CaZn2AlSi in I-4m2 by PET-OMAD-S (machine-learned potential) => elastic constant C44 41.30 GPa, Poisson's ratio (Hill average) 0.268, longitudinal speed of sound in a polycrystal 5.302 km/s, transverse speed of sound in a polycrystal 2.987 km/s, elastic Debye temperature 378.4 K
ThNiPb in F-43m, (110) surface, 11.6 Å film by r²SCAN => work function 3.5 eV
YMn2Si in R3m, neutral Mn vacancy (site 2 of 2), 32-atom cell, from the pure elements by r²SCAN (remark: doubtful) => formation energy -2.8 eV
CaCo2N2 in I4/mcm by r2SCAN+rVV10 => calculated band gap 0.0 eV
BiSb3Se4Te2 in Cm by rVV10 (remark: doubtful: the gap is so narrow that the bands may be inverted) => mean electron effective mass 0.11 m_e
Hf2ZrN2 in R3m, substitutional carbon on the nitrogen site (next to 3 Hf and 3 Zr), 1 of 14 replaced by r²SCAN => substitution energy 1.7 eV
ordered YSc2In0.5Ga0.5C in I4/mmm by PET-OMAD-S (machine-learned potential) => volume 19 Å³/atom
Ca3NiGa3 in P-1 by r²SCAN => density of states within about 0.4 eV of the Fermi level 0.607 states/eV per atom